DFT results

* BaLaSn intermetallic [I4/mmm]: G₀W₀@HSE06 with spin-orbit coupling E_inv (G0W0, negative for inverted bands) -0.03 eV, class margin from G₀W₀ quasiparticle energies 0.03 eV
* CaPb3Te4 (calcium lead telluride) [Cmmm]: G₀W₀@HSE06 with spin-orbit coupling E_inv (G0W0, negative for inverted bands) 0.51 eV, class margin from G₀W₀ quasiparticle energies 0.51 eV
* As1 Hf1 Te1 [Immm]: G₀W₀@HSE06 with spin-orbit coupling E_inv (G0W0, negative for inverted bands) -1.88 eV, class margin from G₀W₀ quasiparticle energies 1.88 eV
* CaZnSn intermetallic [P63/mmc]: G₀W₀@HSE06 with spin-orbit coupling E_inv (G0W0, negative for inverted bands) 0.46 eV, class margin from G₀W₀ quasiparticle energies 0.46 eV
* NaSrAs (sodium strontium arsenide) [P-62m]: G₀W₀@HSE06 with spin-orbit coupling E_inv (G0W0, negative for inverted bands) 1.98 eV
* As2 Ge2 Te5 [P-3m1]: G₀W₀@HSE06 with spin-orbit coupling E_inv (G0W0, negative for inverted bands) 0.44 eV, class margin from G₀W₀ quasiparticle energies 0.44 eV
* chalcopyrite lithium indium diselenide: G₀W₀@HSE06 with spin-orbit coupling E_inv (G0W0, negative for inverted bands) 3.20 eV, class margin from G₀W₀ quasiparticle energies 3.20 eV
* Sr2Bi2Te5 (strontium bismuth telluride) [P-3m1]: G₀W₀@HSE06 with spin-orbit coupling E_inv (G0W0, negative for inverted bands) 0.30 eV, class margin from G₀W₀ quasiparticle energies 0.30 eV